Calculated properties

Formula; Symmetry; Functional; Remark; Highest zone-center phonon [cm⁻¹]
cubic Al1 Ir1 Li1 Ta1; F-43m; PBEsol+D3(BJ)-ATM; without LO-TO splitting; 470
rhombohedral Al3 Hf2 Pd1; R-3m; HSE12s; without LO-TO splitting; 465